Computed values

Within r²SCAN+rVV10, dimagnesium nickel tetrahydride (Mg₂NiH₄) (I4̄2m, no. 121) is found to have a magnetization M of 0.00 Bohr magnetons per atom.